ordered In0.5Al0.5N [P1], Zr at the Al position by a hydrogen-like model (on r2SCAN+rVV10's band mass) (remark: a hydrogen-like estimate) -> Zr donor level below the conduction band minimum 0.03 eV, ionisation energy of the defect's deepest level with respect to the closer band edge 0.03 eV